Formula; Space group; Case; Functional; Remark; Result
reaction MoH2Cp2* → MoHCp2* + H* on Mo(110) precovered with 11.4 O per nm²; -; 1.75 nm² cell; harmonic transition-state theory on optB88-vdW//rev-vdW-DF2; "the same calculation in rev-vdW-DF2 missed its lab check on clean surfaces' barriers; an adsorbate's ring lies on the surface, and has nearly left its metal; the layer has a lower arrangement that the search missed; the barrier may be far too high, as the path may not begin at the reactant's lowest pose; the layer rearranges into a higher form than its reference, and a lower one may exist; only an estimate, as no saddle converged; may be too fast, as any rise to the separated fragments isn't counted"; "log10 of the forward rate constant in s⁻¹ (200 °C) 4.6; log10 of the forward rate constant in s⁻¹ (300 °C) 6.1; log10 of the forward rate constant in s⁻¹ (400 °C) 7.2"
clean Ir(111) single-crystal surface; -; ordered monolayer of the carboxylic acid C3H6O2 (R-COOH → RCOO* + ½ H2, R = ethyl), 3.93 molecules per nm², 1 per cell; rev-vdW-DF2; this kind of calculation missed its lab check; monolayer thickness (from the uncoated surface's top atom to the molecules', not counting H) 4.3 Å
2H-phase WS₂ (P63/mmc) with 3.12% V-for-W substitution (dopant concentration 5.7×10²⁰ cm⁻³); -; bulk layered crystal, periodic array of neutral dopants, at the undoped r2SCAN+rVV10 lattice, no spin-orbit coupling; TASK on r2SCAN+rVV10 geometries; not checked against measurements; "band velocity relative to the undoped band's (corrected for the array's band folding, at the Fermi surface) 0.98; spectral weight kept by the unfolded band (at the Fermi surface) 82 %; share of the band on V (at the Fermi surface) 12 %; share of the band on the replaced atom before doping (at the Fermi surface) 2.1 %"
tetragonal germanium dioxide; -; Al-Al pair (AlGe–AlGe), charge 0, spin 1, about Cs symmetry, nucleus: O with 3 Ge at 1.89 to 1.90 Å, 4.84 Å from the atom with the most spin, mean of 2 alike; PBEsol on HSE06 geometries; not a gapped ground state in this method; "isotropic ¹⁷O hyperfine coupling a -0.71 MHz; axial ¹⁷O hyperfine coupling b (A∥ = a + 2b) -2.71 MHz; quadrupole coupling eQVzz/h of ¹⁷O 7.14 MHz; net spin on the atom (in its Voronoi cell) 0.035 electrons"
ScAl; Pm-3m; freestanding 0.51 nm (100) film, 3 atomic layers, both faces Al-terminated; RPBE on rescaled r2SCAN geometries; this method missed its lab check on elements' work functions; work function 3.98 eV
layered hexagonal (held flat) AlN with Zn on 16.7% of the cation sites and Si on 16.7% of the cation sites; -; clamped to the wurtzite phase's (0001) plane at 0% biaxial strain, one quasi-random Al32Zn8Si8N48 cell; r2SCAN+rVV10; -; "volume per cation site 19.12 Å³; c/a ratio 1.485; mean in-plane stress (positive if tensile) -27.0 GPa"
antiparallel bilayer of GaSe-type InS midway between AbbA BaaB and AbbA CbbC stacking; -; sites lettered from the bottom, anions in capitals; HSE06-D3(BJ) on r2SCAN+rVV10 geometries; "not checked against measurements; sensitive to the layer spacing, which this method didn't relax"; energy relative to AbbA BaaB stacking 25.69 meV per unit cell
monoclinic hafnium oxide; P2₁/c; Ti-N pair (Ti_Hf–Nᵢ), net spin 1 μB at charge 0 and 0 μB at charge -1; DD-r2SCAN; "one charge is never the lowest (negative U); such values missed their lab check"; "vertical emission energy if radiative (electron capture at charge 0) 1.96 eV; vertical photoionization energy (electron release from charge -1) 5.09 eV"
Al(N(CH3)2)3 adsorbed on Al-terminated D023-ZrAl3(110); -; -; rev-vdW-DF2; this method missed its lab check on binding energies; "harmonic free energy of adsorption at 10 Pa (200 °C) -1.33 eV; harmonic free energy of adsorption at 10 Pa (300 °C) -1.01 eV; harmonic free energy of adsorption at 10 Pa (400 °C) -0.70 eV"
metathesis reaction SiF₄ + SiCl₄ → SiClF₃ + SiCl₃F in the gas phase; -; -; r2SCAN-D4//ωB97X-D3(BJ); not checked against measurements; activation enthalpy at 298 K (from separated reactants, singlet path) 165.7 kJ/mol
aqueous SiF₃-OSiH₃ + HF₂⁻ reaction (Si–O cleavage, SiO₂ cluster model); -; 2 further explicit waters, etchant at 1 mol/L, associative path; ωB97M-V/C-PCM//B3LYP-D4; this method missed its lab check; "Gibbs energy of the reactant complex relative to the separated reactants (25 °C) 24.8 kJ/mol; Gibbs energy of the first intermediate relative to the separated reactants (adduct, 25 °C) -20.5 kJ/mol; Gibbs energy of the second transition state relative to the separated reactants (Si-F forms and H transfer, 25 °C) -1.2 kJ/mol; Gibbs energy of the second intermediate relative to the separated reactants (adduct, 25 °C) 0.0 kJ/mol; Gibbs energy of the third transition state relative to the separated reactants (2 H transfers, 25 °C) 2.7 kJ/mol; Gibbs energy of the third intermediate relative to the separated reactants (adduct, 25 °C) -41.2 kJ/mol"
InGaZnO₄ (amorphous, surface OH: 6.9 nm⁻²); -; band of the In-O stretch of OH bonded to Hf and In (one mode per cell) at the reacting site after the step O-HfCl3* + H2O → O-HfCl2(OH)* + HCl (earlier: HfCl4 binds at O-H and loses Cl as HCl), 1.2 nm² cell; r2SCAN+rVV10; "one small patch, and a learned potential made the glass; other bonds also changed, which the equation doesn't show; the product may have lower forms"; "mean length of the stretching bonds 2.111 Å; Cartesian force constant between the bond's two atoms (along the bond) 8.0 eV/Å²; share of the named motion in the band 58 %"
V_O defect in the interface region of a-Al₂O₃ on a-SiO₂; -; 0.5 Å into the amorphous SiO2 from interface 1; HISS; "one site in one model; a metastable level in HSE06; the defect moves or rebonds away from this site; the same calculation in HSE06 missed its lab check"; transition level above valence band of amorphous Al2O3 (-1/-2) 4.96 eV
a-In–Ga–Zn–O with cation ratio In:Ga:Zn = 2:1:2; -; O atom (bonded to 1 In and 2 Zn at 1.91 to 2.07 Å), defect-free, quenched sample 7; HSE06 on r2SCAN geometries; "such values missed their lab check; a learned potential made the glass"; quadrupole coupling C_Q of ¹⁷O 5.16 MHz
fluorinated monoclinic ZrO2(001), with 7.5 bridging F per nm²; -; recoil ejection of ZrF2 from the surface, kick along the outward normal to the group ZrF2 as a whole with ligands that it shared with its neighbours, which has 4 Zr-O and 2 F-Zr bonds to the surface and whose Zr lies 1.14 Å below the highest atom, 1.07 nm² cell at 0 K, one trajectory after a recoil of 13.88 eV, the departing fragment being the kicked atoms with any ligands that hung on them, less any that have broken away; r2SCAN molecular dynamics; -; "kinetic energy of the departing fragment along the normal (at 134.03 fs) 1.46 eV; kinetic energy of the departing fragment along the normal (at 167.03 fs) 1.12 eV; kinetic energy of the departing fragment along the normal (at 203.03 fs) 1.06 eV; kinetic energy of the departing fragment along the normal (at 242.03 fs) 0.97 eV"
second transition state in the aqueous cleavage of the Si-Si bond of SiF3-Si(SiH3)(GeH3)2 (a cluster model of SiGe) by F⁻; -; "3 further explicit waters, etchant at 1 mol/L, associative path; at this point: Si-O forms"; ωB97M-V/SMD//B3LYP-D4; -; "Si-Si Wiberg bond order (bond to the leaving group) 0.83; intrinsic atomic orbital charge on the central Si 1.72 e; intrinsic atomic orbital charge on the leaving Si -0.15 e; Si-O Wiberg bond order (forming bond) 0.11"
thermal ALD of HfSi on Si-terminated HfSi(210) (axes b < c < a) from HfCpCl3, then SiH3CH3; -; doses: 10 Pa for 2 s then 100 Pa for 10 s, with 5 s purges; a mean-field microkinetic model on r2SCAN+rVV10//rev-vdW-DF2 (worse than guessing on published processes); "this model missed its lab check; the model has no sink for the precursor's carbon, so any that stays limits growth; no growth of HfSi, with solid SiC favoured; that may be false, as this functional puts deposition too far uphill"; "net Hf growth per cycle (100 °C) 0.00 atoms/nm²; net Si growth per cycle (100 °C) 0.00 atoms/nm²; net Hf growth per cycle (200 °C) 0.00 atoms/nm²; net Si growth per cycle (200 °C) 0.00 atoms/nm²; net Hf growth per cycle (300 °C) 0.00 atoms/nm²; net Si growth per cycle (300 °C) 0.00 atoms/nm²"
bilayer of α-In2Se3-type Al2Se3 (fourfold side down) with its upper layer shifted 5/6 of the cell's long diagonal from AbBcA AbBcA stacking; -; sites lettered from the bottom, anions in capitals, AbBcA BcCaB is at 1/3; r2SCAN+rVV10; "not checked against measurements; rough, as the gap is nearly or fully closed"; "energy relative to AbBcA BcCaB stacking 40.73 meV per unit cell; interlayer spacing between the facing atomic planes 3.663 Å; electrostatic potential step (vacuum above minus below) -3809.6 mV"
amorphous InZnO_x (In/Zn = 2/1); -; O atom (bonded to 4 In at 2.14 to 2.28 Å), defect-free, quenched sample 6; HSE06 on r2SCAN geometries; "such values missed their lab check; a learned potential made the glass"; quadrupole coupling C_Q of ¹⁷O -2.76 MHz
the reaction Ru(dmbd)(CO)3(g) + 3 CH3OH(g) → Ru(s) + dmbd(g) + 6 HCHO(g); -; dmbd: 2,3-dimethylbutadiene; r2SCAN+rVV10//rev-vdW-DF2; this method missed its lab check, putting depositions too far uphill; "electronic reaction energy 5.69 eV; reaction free energy with each gas at 1 bar (200 °C) 3.11 eV; reaction free energy with each gas at 1 bar (300 °C) 2.67 eV; reaction free energy with each gas at 1 bar (400 °C) 2.24 eV"
reaction IrCl(CO)3* + Si* → Ir(CO)3* + SiCl* on Si-terminated IrSi(011) (axes b < a < c) precovered with 7.6 Si per nm²; -; 1.57 nm² cell; optB88-vdW//rev-vdW-DF2; "the same calculation in rev-vdW-DF2 missed its lab check on clean surfaces' barriers; an adsorbed state may be short-lived; it may split as it lands; the path may rise further; only an estimate, as no saddle converged"; activation barrier from the separately adsorbed reactants 0.86 eV
2H-aluminum nitride; -; Ca-Ge pair (CaAl–GeAl), charge +1, spin 1/2, about C1 symmetry, nucleus: Al with 4 N at 1.86 to 1.94 Å, 1.94 Å from the atom with the most spin; DFT-HSE06; the isotropic part lacks core polarization; "isotropic ²⁷Al hyperfine coupling a -21.6 MHz; axial ²⁷Al hyperfine coupling b (A∥ = a + 2b) 0.96 MHz"
adsorbate-free Si(111) (2×2) surface with adatoms and rest atoms; -; "C atom (in C5H7O2; bonded to H and 2 C) of reacted acetylacetone (enol) (split into C5H7O2 (on Si) and H (on Si)), coverage 0.65 per nm²"; r2SCAN on r2SCAN+rVV10 geometries; "the real surface's full reconstruction is left out; other products may be lower"; Bader charge of C (ground state) 0.12 e
gaseous Zn(NEt2)2; -; name: bis(diethylamido)zinc; binary-encounter-Bethe (BEB) theory on G0W0 levels//ωB97X-D3(BJ); not checked against measurements; "total electron-impact ionization cross section at 8 eV 0.124 Å²; total electron-impact ionization cross section at 10 eV 0.910 Å²; total electron-impact ionization cross section at 12 eV 1.79 Å²; total electron-impact ionization cross section at 15 eV 4.83 Å²; total electron-impact ionization cross section at 20 eV 11.5 Å²; total electron-impact ionization cross section at 30 eV 21.4 Å²"